* Sr5As3H [P63/mcm]: HSE06@PBE calculated smallest direct gap 1.385 eV
* fcc Ru: GGA-PBE density of states within about 0.4 eV of the Fermi level 1.116 states/eV per atom